Calculated properties

* isolated neutral Mg–Ta diatomic system, lowest electronic state found, relative to the separate atoms: scalar-relativistic MP2 (remark: not checked against measurements; lacks spin-orbit coupling, which matters here) pair potential V(r) at r = 0.9 Å 160.1 eV, pair potential V(r) at r = 1 Å 107.0 eV, pair potential V(r) at r = 1.1 Å 70.63 eV, pair potential V(r) at r = 1.2 Å 46.92 eV, pair potential V(r) at r = 1.3 Å 31.67 eV, pair potential V(r) at r = 1.4 Å 21.86 eV
* [RuO<sub>2</sub>(OH)(H<sub>2</sub>O)<sub>2</sub>]⁺ cation in water, trigonal bipyramidal, singlet: ωB97M-V/SMD//B3LYP-D4 with 12 explicit outer waters (remark: a closed shell was kept, though an open one is lower) ⟨Σq_IAO⟩ of the outer waters 0.46 e
* S in place of one Ir atom in the top plane of the Ir(111) surface, S relaxes off the site: rev-vdW-DF2 (remark: this method missed its lab check on pure metals) E<sub>sub</sub> (S from H<sub>2</sub>S(g) − H<sub>2</sub>(g), Ir to Ir(s)) -0.31 eV, segregation energy ΔE<sub>seg</sub> referenced to a like site 4.4 Å beneath the surface (negative values favour this site) -2.62 eV
* reaction Ti(NH3)CpCl3* → Ti(NH2)CpCl3* + H* on N/Ti-terminated TiN(100): rev-vdW-DF2 stretched N-H bond length in the TS geometry (bond breaking) 1.32 angstrom, transition-state imaginary-mode wavenumber with immobile slab atoms, sign dropped 1296 cm-1, q<sub>Bader</sub>(ads) at the TS -0.81 e, zero-point energy contribution to the forward activation barrier -0.14 eV